Calculated properties

Lu3CuSiS7 (space group P6_3, hexagonal), (10-10) slab by DFT-r2SCAN -> ionisation energy 5.88 eV
MoO3 (space group R3c), (11-20) surface by DFT-r2SCAN -> ionisation energy 8.44 eV; vs experiment: MoO3 (Pnma): ionisation energy 9.5 eV
Na2AgAs (space group Pnma, orthorhombic), (100) slab by r²SCAN+rVV10 -> ionisation energy 3.24 eV
ordered Mg0.5Zn0.5S (space group Pna2_1, orthorhombic), (110) slab by DFT-r2SCAN -> ionisation energy 6.74 eV
ordered In0.5Al0.5Cl2 (space group I4_1/a, tetragonal), (001) slab by DFT-r2SCAN -> ionisation energy 7.22 eV
Y2MgNSe2F (space group P-1, triclinic), (201) slab by DFT-r2SCAN -> ionisation energy 5.11 eV
Ag2BeSnS4 (space group I-42m), (110) surface by DFT-r2SCAN -> ionisation energy 5.97 eV
NbAsO4 (space group P2_1/c, monoclinic), (100) slab by r²SCAN+rVV10 -> ionisation energy 7.35 eV